(10-11) Mo2W2Nb3 surface (R-3m), 7.7 Å film by HISS => density of states within about 0.2 eV of the Fermi energy 0.687 states/eV per atom
Zr2TiAu (P4/mmm), (110) surface, 8.8 Å film by r²SCAN => density of states within about 0.2 eV of the Fermi energy 1.079 states/eV per atom